First-principles data

formula & symmetry & system & functional & remark & isotropic hyperfine parameter a for zirconium-91 [MHz] \\
\hline
monoclinic ZrO2 & P21/c & C on O's site next to Sc on Zr's site, charge +1, spin 1, on the O site with 3 Zr at a mean 2.09 Å, about C1 symmetry, nucleus: Zr with 6 O at 2.04 to 2.33 Å and 1 C at 2.46 Å, 2.46 Å from the atom with the most spin & r2SCAN on HSE06 geometries & the isotropic part is numerically unsure by about 3 MHz; the isotropic part lacks core polarization; in a test radical the isotropic part was over 25% off the all-electron value & -24.7 \\
ordered Hf0.5Zr0.5O2 & No. 7 & Ti_Hf–La_Zr center, polar orthorhombic phase, Hf and Zr in alternate (001) planes, charge -2, spin 1/2, about C1 symmetry, nucleus: Zr with 7 O at 2.05 to 2.26 Å, 3.47 Å from the atom with the most spin & DD-PBE0 on HSE06 geometries & hardly checked against measurements for such a metal; the isotropic part is numerically unsure by about 3 MHz; the isotropic part lacks core polarization & -2.77 \\